Pd5Cd (P4/mmm) | hybrid DFT (HSE06) | near-Fermi-level density of states (DOS, window half-width ≈ 0.2 eV): 0.811 states/eV per atom | elastic stiffness coefficient c11: 166.1 GPa | elastic stiffness coefficient c12: 122.5 GPa | elastic stiffness coefficient c13: 155.6 GPa | elastic stiffness coefficient c33: 160.1 GPa | elastic stiffness coefficient c44: 55.92 GPa
Cr3Ge (Pm-3n), -3% biaxial strain in the (001) plane | DFT (PBEsol) | near-Fermi-level density of states (DOS, window half-width ≈ 0.2 eV): 0.710 states/eV per atom | elastic strain energy: 37.74 meV per atom | ⟨σ∥⟩ (tension positive): -18.36 GPa
tetragonal CaPdPtGe2 (I-4m2) | MS-PBEl | near-Fermi-level density of states (DOS, window half-width ≈ 0.2 eV): 0.504 states/eV per atom
Mg2Y2HgAu3 (I4mm) | hybrid DFT (HSE06) | near-Fermi-level density of states (DOS, window half-width ≈ 0.2 eV): 0.380 states/eV per atom | GH: 34.01 GPa | VRH-averaged elastic modulus E: 88.07 GPa | elastic stiffness coefficient c11: 122.1 GPa | elastic stiffness coefficient c12: 27.27 GPa | elastic stiffness coefficient c13: 58.81 GPa
Nb2WMo4 (R3m) | LDA (VWN) | near-Fermi-level density of states (DOS, window half-width ≈ 0.2 eV): 0.486 states/eV per atom
TaWMo2N4 (Amm2) | hybrid DFT (HSE06) | near-Fermi-level density of states (DOS, window half-width ≈ 0.2 eV): 0.333 states/eV per atom
tetragonal Sc2TiN3 (I4/mmm) | MN15-L | near-Fermi-level density of states (DOS, window half-width ≈ 0.2 eV): 0.197 states/eV per atom
orthorhombic Hf2V2CN2 (Imm2), keeping the Hf2Nb2CN2 lattice | DFT (PBEsol) | near-Fermi-level density of states (DOS, window half-width ≈ 0.2 eV): 0.612 states/eV per atom
monoclinic Re3Al2Si4 (C2) | TM | near-Fermi-level density of states (DOS, window half-width ≈ 0.2 eV): 0.290 states/eV per atom
hexagonal PtTiGa (P63/mmc) | DFT (r2SCAN) | near-Fermi-level density of states (DOS, window half-width ≈ 0.2 eV): 0.954 states/eV per atom
cubic Hf3TaO (Pm-3m), ε_[110] = +3%, uniaxial | r²SCAN+SOC | near-Fermi-level density of states (DOS, window half-width ≈ 0.2 eV): 0.455 states/eV per atom | elastic strain energy: 10.73 meV per atom | longitudinal stress in uniaxial tension (+) or compression (−): 6.500 GPa
cubic HfFeIrIn (F-43m), +1.2% biaxial strain parallel to (110) | AM05 | near-Fermi-level density of states (DOS, window half-width ≈ 0.2 eV): 0.294 states/eV per atom | ⟨vF⟩: 2.347 10⁵ m/s